Task: estimate the PBE result for Mg5S3Te2 in R3m.
Answer: theoretical density 2.881 g/cm³, ⟨dNN⟩ 2.533 Å, unit-cell parameter a 4.242 Å, lattice constant c 52.46 Å and Mg-site bond length averaged over the 4 nearest neighbours 2.614 Å

Task: estimate the r²SCAN result for ScNbB4 in P6/mmm.
Answer: theoretical density 5.267 g/cm³, ⟨dNN⟩ 2.017 Å, unit-cell parameter a 3.091 Å, lattice constant c 6.898 Å and Sc-site bond length averaged over the 12 nearest neighbours 2.505 Å

Q: What does PBE give for SrLuGaO4 in I4mm?
A: The theoretical density is 7.448 g/cm³, the ⟨dNN⟩ is 2.062 Å, the unit-cell parameter a is 3.818 Å, the lattice constant c is 12.12 Å and the Lu-site bond length averaged over the 9 nearest neighbours is 2.535 Å.

Q: What does PBE give for Ga4AlAsSb4 in Cm?
A: The theoretical density is 5.009 g/cm³, the ⟨dNN⟩ is 2.616 Å, the unit-cell parameter a is 14.36 Å, the b lattice parameter is 4.338 Å, the lattice constant c is 10.62 Å and the β (conventional cell) is 119.5 °.

Q: What does r²SCAN give for TaNb3S8 in P2/m?
A: The theoretical density is 4.990 g/cm³, the ⟨dNN⟩ is 2.431 Å, the unit-cell parameter a is 6.224 Å, the b lattice parameter is 3.362 Å, the lattice constant c is 11.39 Å and the β (conventional cell) is 90.13 °.

Q: What does r²SCAN give for Ge6S5Se in P2/m?
A: The theoretical density is 4.671 g/cm³, the ⟨dNN⟩ is 2.701 Å, the unit-cell parameter a is 6.649 Å, the b lattice parameter is 3.841 Å, the lattice constant c is 9.399 Å and the β (conventional cell) is 90.07 °.

Task: estimate the PBE+D3(BJ) result for SbNbAs2Cl2 in P3m1.
Answer: theoretical density 5.351 g/cm³, ⟨dNN⟩ 2.683 Å, unit-cell parameter a 3.496 Å, lattice constant c 12.77 Å and As-site bond length averaged over the 3 nearest neighbours 2.630 Å

Task: estimate the PBEsol result for LiInSe2 in P-4m2.
Answer: theoretical density 4.528 g/cm³, ⟨dNN⟩ 2.533 Å, unit-cell parameter a 4.136 Å, lattice constant c 5.998 Å and Li-site bond length averaged over the 4 nearest neighbours 2.511 Å
In the lab, LiInSe2 (orthorhombic, Pna21) shows a density of 4.47 g/cm³.

Q: What does PBEsol give for Fe2Te3 in P-31c?
A: The theoretical density is 8.256 g/cm³, the ⟨dNN⟩ is 2.523 Å, the unit-cell parameter a is 6.607 Å, the lattice constant c is 10.53 Å and the average distance from the Fe site to the atoms in its nearest-neighbour shell is 2.572 Å.

Q: What does PBE+D3(BJ) give for Pd2Te2SeS in P3m1 (38% unlike-species pairs, P3m1 ordering)?
A: The theoretical density is 7.811 g/cm³, the ⟨dNN⟩ is 2.584 Å, the unit-cell parameter a is 3.858 Å and the lattice constant c is 19.10 Å.

Q: What does PBEsol give for Mg2Pt3O8 in P63mc?
A: The theoretical density is 8.596 g/cm³, the ⟨dNN⟩ is 2.001 Å, the unit-cell parameter a is 6.157 Å, the lattice constant c is 8.965 Å and the Pt-site bond length averaged over the 6 nearest neighbours is 2.020 Å.

Task: estimate the r²SCAN result for W2Ge in Ibam.
Answer: theoretical density 15.94 g/cm³, ⟨dNN⟩ 2.578 Å, unit-cell parameter a 6.050 Å, b lattice parameter 6.054 Å, lattice constant c 5.009 Å and Ge-site bond length averaged over the 6 nearest neighbours 2.578 Å